Computed values

A Ga atom (bonded to 4 O; 3.79 Å from the defect) at an O vacancy (charge 0; the missing O was bonded to 1 In, 1 Ga and 1 Zn; nearest metals Ga at 1.4 Å, Zn at 1.8 Å, In at 2.2 Å, Zn at 3.0 Å and In at 3.5 Å) in amorphous InGaZnO₄ with a low mass density of 5.24 g cm⁻³ was studied in HSE06 on r2SCAN geometries (remark: such values missed their lab check; a learned potential made the glass), where its C_Q(⁷¹Ga) equals 13.3 MHz. The reaction Zr(C2H5)3* + F* → ZrF(C2H5)3(g) at the added Zr atom (originally bonded to 6 F) on β-ZrF₄(100) carrying one extra ZrF₄ formula unit (A = 1.54 nm² per surface cell) was studied in HSE06-D3(BJ)//r2SCAN+rVV10 (remark: not checked against measurements), where its energy change on desorption of the etch product equals 1.85 eV. N-substituted o-Hf₀.₅Zr₀.₅O₂ (Pca2₁, polar) with N on 9.38% of anion sites and compensating vacancies on 4.69% of O sites (zero stress, single Hf₁₆Zr₁₆O₅₅N₆ SQS, homogeneous polarization switching via the tetragonal phase) was studied in r2SCAN+rVV10 (remark: not checked against measurements; a more distorted form of the stress-free polar phase is lower; the tetragonal structure is distorted; the reversed state isn't stable), where its energy barrier to the tetragonal phase equals 21.6 meV per formula unit. rutile TiO2 with 6 Zr for Ti in 8 formula units (one quasi-random cell, stress-free, space group Cm, the ideal rutile cell's axes a ≤ b) was studied in PBEsol (remark: not checked against measurements; undoped rutile TiO2 comes out much too soft; includes local shifts around the defects), where its average Ti polar off-centering along a equals 0.113 Å, its average Ti polar off-centering along b equals 0.113 Å and its mean polar off-centring of titanium along the c axis equals 0.009 Å. A gain peak (mostly the Ge-H stretch of GeH bonded to Ge and two Si) in the infrared difference spectrum (after less before, reacting groups only, field normal to the surface, 20 cm-1 line width) of the step SiH4(g) → SiH3* + H* (at two bonded surface atoms (bare Ge and bare Ge)) on otherwise H-terminated Si(110) (A_cell = 1.3 nm²) was studied in r2SCAN+rVV10 (remark: not checked against measurements; this method's intensities are noisy on Si and Ge, and weak ones by twofold or more; the product may have lower forms), where its increase in IIR per cell, reported as one line of the same peak amplitude equals 12 km/mol. Within HSE06, a substitutional Pt impurity at the C site in 4H-silicon carbide [P6₃mc] (substitutional site 2a, coordination number 4 with Si ligands, mean bond length at the site 1.89 Å) is found to have a dNN(Pt–Si) at q = -1 of 2.22 Å and a distance of the Pt atom from the lattice site, charge -1 of 0.42 Å. Au₂Nb₃ [I4/mmm] (structure optimized with r2SCAN) was studied in HSE06, where its Sharvin conductance per unit area through the (001) plane equals 0.427 ×10¹⁵ S/m², its Sharvin conductance per unit area through the (100) plane equals 0.632 ×10¹⁵ S/m², its Sharvin conductance per unit area through the (110) plane equals 0.622 ×10¹⁵ S/m², its Sharvin conductance per unit area through the (101) plane equals 0.626 ×10¹⁵ S/m² and its Sharvin conductance per unit area through the (111) plane equals 0.620 ×10¹⁵ S/m². Within r2SCAN+rVV10, a short-circuited metal-ferroelectric-metal capacitor of P4mm PbZr₀.₅Ti₀.₅O₃(001) with VO₂-terminated SrVO₃(001) as the metal (17 cation planes thick, ending in PbO, ordered alloy, cubic perovskite SrVO3 strained to fit the film, abrupt single-domain model, planes counted from the interface that the polarization points away from) (remark: not checked against measurements) is found to have a Fermi-level density of states of cation layer 13 of 0.00010 per eV per cation, a Fermi-level density of states of cation layer 14 of 0.0017 per eV per cation, a Fermi-level density of states of cation layer 15 of 0.0040 per eV per cation, a Fermi-level density of states of cation layer 16 of 0.090 per eV per cation and a Fermi-level density of states of cation layer 17 of 0.041 per eV per cation. perovskite SrTiO₃:Ba (4 Ba_Sr per 8 f.u.) (one quasi-random cell, (001) film at +1% biaxial strain, space group Ama2) was studied in PBEsol (remark: not checked against measurements; for one orientation of the dopants), where its lowest Γ-point optical phonon frequency (40-atom cell, no LO-TO splitting) equals 82 cm^-1 and its highest Γ-point optical phonon frequency (40-atom cell, without LO-TO splitting) equals 794 cm^-1. The reaction Ru(tmm)(CO)3 → Ru(tmm)(CO)2* + CO (Ru(tmm)(CO)3 = tricarbonyl(trimethylenemethane)ruthenium) at a full inhibitor layer of aniline (bound by aniline + OH* → C6H6N* + H2O; 2.7 per nm²), less one molecule per cell, on amorphous TiO₂ surface bearing 4.1 OH groups per nm² (in-plane cell area 1.46 nm², pressure of the gas 10 Pa) was studied in transition-state theory on rev-vdW-DF2//r2SCAN+rVV10 (remark: not checked against measurements; an unconfirmed saddle; one patch of a glass that a learned potential made; with estimated vibrations), where its lg(r_net / s⁻¹) per site, competing pathways excluded, T = 150 °C equals -13.2, its lg(r_net / s⁻¹) per site, competing pathways excluded, T = 250 °C equals -10.9 and its lg(r_net / s⁻¹) per site, competing pathways excluded, T = 350 °C equals -9.3. Within r2SCAN + spin-orbit coupling, NiAs-type niobium monosulfide (structure optimized with r2SCAN) (remark: the lattice has imaginary phonons at 295 K in one or more functionals) is found to have a Fermi velocity averaged over the Fermi surface of 6.41 ×10⁵ m/s. Within PBEsol, AlN:Zn,Si (12.5 and 12.5 cat%, respectively), layered hexagonal structure with the layers fixed flat (0 GPa, Al₃₆Zn₆Si₆N₄₈ quasirandom supercell, single configuration) (remark: not checked against measurements) is found to have an a-axis lattice constant of 3.296 Å and a c-axis lattice parameter of 4.189 Å. Within HSE06, Hf₀.₅Zr₀.₅O₂:Be (Pca2₁, 3.12% cation-site substitution, 1.56% of O sites vacant for charge balance) (0 GPa, Zr₁₆Hf₁₅BeO₆₃ quasirandom supercell, single configuration) (remark: not checked against measurements) is found to have a bulk modulus K (VRH) of 203 GPa and a VRH shear modulus of 104 GPa. Within ωB97M-V/SMD//B3LYP-D4 with no outer waters, [Cu(OH)(H₂O)](aq) (linear singlet complex) is found to have a HOMO eigenvalue of -8.976 eV, an E_LUMO (possibly a diffuse state) of 0.593 eV, an implicit solvation energy of -108.3 kJ mol⁻¹ and an electric dipole moment of 9.76 D. Within B3LYP-D4/C-PCM with no outer waters, [CuF₄]2- in aqueous media (square planar, doublet) is found to have an interatomic distance between bonded copper and fluorine atoms of 1.919 Å. The O atom (of those within 4 Å) whose 1s level changes most at an O vacancy (charge 0) in non-crystalline In–Ga–Zn oxide with [In]:[Ga]:[Zn] = 10:1:1 was studied in LAK with a full core hole on r2SCAN geometries (remark: such values missed their lab check; a learned potential made the glass; most sites may ionize in a larger cell; some sites include a lasting rearrangement of the glass), where its O K-edge XAS center-of-mass shift vs. the same atom with no defect (avg. of 14 sites) equals -0.17 eV, its O K-edge absorption centroid shift relative to the same atom without the defect, minimum over 14 sites equals -0.63 eV, its shift in the center of gravity of the O K-edge absorption spectrum relative to the same atom in the defect-free structure, highest value among 14 sites equals 0.10 eV, its standard deviation (1σ) of the O K-edge absorption centroid shift over 14 sites equals 0.24 eV, its mean O K-edge XAS centroid shift for the 3 sites bonded to 2 In and 1 Ga, relative to the same atom in the defect-free structure equals -0.08 eV and its shift of the centroid of the O K-edge absorption (relative to the same atom without the defect, mean over the 5 sites where it's bonded to 4 In) equals -0.18 eV. Within PBEsol on r2SCAN+rVV10 geometries, perovskite SrTiO₃:Mg (1 Mg_Sr per 4 f.u.) (stress-free, space group Pm, pseudocubic axes a ≤ b ≤ c) (remark: this method missed its lab check) is found to have a high-frequency dielectric constant along a of 5.85, a high-frequency relative permittivity ε∞ in the b direction of 5.73 and an optical-frequency dielectric constant for E ∥ c of 5.10. Within HSE06 on r2SCAN geometries, an In atom (bonded to 4 O; 3.77 Å from the defect) at an O vacancy holding one H (charge +1; as H on metal; the missing O was bonded to 3 In; nearest metals In at 2.2 Å, In at 2.2 Å, In at 2.3 Å, In at 3.8 Å and In at 3.8 Å) in amorphous In₂O₃ (remark: such values missed their lab check, which had only other elements; a learned potential made the glass) is found to have a QCC C_Q for In-115 of -254 MHz. Re at the [-111] Σ13 (431) symmetric tilt grain boundary in bcc Mo (most compressed Mo substitutional site, solute coverage 1/1.01 nm⁻²) was studied in r2SCAN (remark: this method missed its lab check), where its segregation energy relative to a substitutional site in bulk Mo (negative = favorable segregation) equals -0.36 eV. Within optB88-vdW//rev-vdW-DF2, CHC(O)CHCCHC on Ru(0001) (remark: the same calculation in rev-vdW-DF2 missed its lab check) is found to have a formation energy (gas-phase references: CH₄, H₂O, H₂) of 6.20 eV. Within ωB97M-V//ωB97X-D3(BJ), gaseous ReO2Cl3 (name: trichlorodioxorhenium) is found to have a Cl 3p character of the orbital vacated on vertical ionization of 98 % and an RMS radius of the orbital vacated by vertical ionization of 2.0 Å. Within transition-state theory with Eckart tunneling on ωB97M-V//ωB97X-D3(BJ) (ωB97X-V for some structures), the gas-phase ligand-exchange reaction WCl₆ + BH₃ → WHCl₅ + BH₂Cl (remark: not checked against measurements; one step's saddle wasn't found in DFT) is found to have a log₁₀[k∞(100 °C)/(cm³ molec⁻¹ s⁻¹)] of -15.2, a log₁₀[k∞(200 °C)/(cm³ molec⁻¹ s⁻¹)] of -14.5, a log₁₀[k∞(300 °C)/(cm³ molec⁻¹ s⁻¹)] of -14.0 and a log₁₀[k∞(400 °C)/(cm³ molec⁻¹ s⁻¹)] of -13.7. interfacial Cl at coincident Rh(111)/w-AlN(000-1) (N-terminated) (solute occupying the most open Rh site, one per 0.75 nm², surface cells matched 4:3, rotated by 30°, AlN strained -0.1% and -0.1%) was studied in r2SCAN (remark: not checked against measurements; an idealized interface, with no sites tried inside the AlN), where its segregation energy relative to a substitutional site in bulk Rh (negative = favorable segregation) equals -1.66 eV. AlH(CH₃)(ads) on (Al,Sc)-terminated Al₃Sc(111) with preadsorbed Al (16.4 nm⁻²) (lateral cell area: 1.16 nm²) was studied in r2SCAN+rVV10//rev-vdW-DF2 (remark: the same calculation in rev-vdW-DF2 missed its lab check on clean surfaces; the surface itself rearranges; an adsorbed state may be short-lived), where its reaction energy for formation from Al(s) and CH₄(g) equals 0.53 eV and its adsorption energy difference from the bare surface (positive if weaker) equals 0.83 eV. The reaction O-H* + Hf(OiPr)4 → O-Hf(OiPr)3* + iPrOH (Hf(OiPr)4 = tetraisopropoxohafnium) at a full inhibitor layer of bis(dimethylamino)dimethylsilane (bound by SiMe2(NMe2)2 + H* → SiC4H12N* + C2H7N; 2.1 per nm²), less one molecule per cell, on amorphous SiO₂ surface bearing 4.1 OH groups per nm² (slab cell with a surface area of 1.45 nm²) was studied in rev-vdW-DF2//r2SCAN+rVV10 (remark: not checked against measurements; one patch of a glass that a learned potential made; the reference layer relaxed to a lower form; the slab has a lower form), where its reaction energy from the separated reactants to the adsorbed products equals -1.51 eV. Within r2SCAN+rVV10, the reaction C5H13O2Si* → C3H7* + C2H6O2Si* at a full inhibitor layer of trimethoxy(propyl)silane (bound by Si(nPr)(OMe)3 → SiC5H13O2* + CH2O* + ½ H2; 2.0 per nm²) on bare W(110) (1.48 nm² cell) (remark: an unconfirmed saddle) is found to have a Si–C separation at the saddle point for the bond that breaks of 2.65 Å and a lower bound for the imaginary normal-mode frequency of the first-order saddle point of 110 cm^-1. Within PBEsol, the asymmetric 48.2° grain boundary (5 -7 1)/(-1 -1 1) (Σ15) in CsCl-type IrAl (remark: not checked against measurements) is found to have an excess energy of the grain boundary per unit area of 1.55 J/m2. The ligand transfer F* + NbCl5 → Cl* + NbFCl4, which hands Cl to the added Al atom (originally bonded to 5 F) on α-AlF3(01-12) with one added AlF3 unit (1.92 nm² cell) was studied in r2SCAN+rVV10 (remark: not checked against measurements), where its adsorption energy of the reactant in the initial state, negative when bound equals -1.81 eV, its E_rxn, isolated reactants to isolated products equals 0.07 eV, its E(adsorbed products) − E(separated reactants) equals -1.55 eV and its desorption energy (E_des) of the gas-phase product equals 1.62 eV. Within r2SCAN, the perfect 60° dislocation in Ge [Fd-3m] (Burgers vector 1/2⟨110⟩, line along ⟨110⟩, glide plane (111), core structure: glide set, with a 5/7 ring and its core atoms paired along the line, dipole array with cores 20 Å apart) (remark: not checked against measurements; the cell has little or no gap, so it may not be converged) is found to have a total dislocation energy per unit length, core plus elastic of 0.929 eV/Å. Within a collision-limit estimate on ωB97M(2)//PBE0-D3(BJ), the gas-phase reaction Co(CO)2(NO)(thf) → Co(CO)2(NO) + THF (thf: tetrahydrofuran) (remark: not checked against measurements) is found to have a log10 of an upper bound on the high-pressure rate constant in s⁻¹ at 200 °C of 8.6, a log10 of an upper bound on the high-pressure rate constant in s⁻¹ at 300 °C of 10.4 and a log10 of an upper bound on the high-pressure rate constant in s⁻¹ at 400 °C of 11.6. Within r2SCAN ΔSCF on r2SCAN+rVV10 geometries, an N atom (bonded to C and N, and to Ru of the surface) of intact adsorbed benzotriazole on bare RuAl(110) (coverage 1.00 per nm²) (remark: not checked against measurements) is found to have a core-level N 1s binding-energy shift (relative to N bonded to N and C in gaseous benzotriazole, after adding the adsorbate-free surface's work function) of -1.12 eV, an initial-state part of the N 1s shift (relative to N bonded to N and C in gaseous benzotriazole, after adding the adsorbate-free surface's work function) of 2.30 eV and a final-state (screening) part of the N 1s shift (relative to N bonded to N and C in gaseous benzotriazole, after adding the adsorbate-free surface's work function) of -3.42 eV. Within r2SCAN-D4/SMD//B3LYP-D4, hydrolysis of the Si–Ge bond in the SiGe cluster model SiH(SiH₃)₂-GeH₃ by H2O in aqueous solution (in neat water with 3 additional explicit waters, direct route without adduct formation) (remark: this method missed its lab check; the change with temperature is unreliable; ωB97M-V's barriers for Ge and SiGe are far above those from measured etch rates) is found to have a common logarithm of the transition-state theory (TST) rate per bond per second in pure water at 80 °C of -7.7 and a common logarithm of the transition-state theory (TST) rate per bond per second in pure water at 160 °C of -5.3.